{"compound": "2×1-reconstructed Si(100) slab with both atoms of every dimer singly Cl-terminated", "system": "surface Cl atom (bonded to Si, and to Al of the adsorbate; 0.2 Å below the adsorbate-free surface's top heavy atom) beside intact adsorbed AlHMe2, adsorbed at a surface density of 0.85 × 10¹⁴ per cm²", "method": "r²SCAN on r²SCAN+rVV10 geometries", "remark": "at best metastable, as a reacted form is lower", "ground-state Bader charge of Cl [e]": -0.79, "final-state partial charge on Cl from Bader analysis, including the charge of the core hole [e]": -0.09}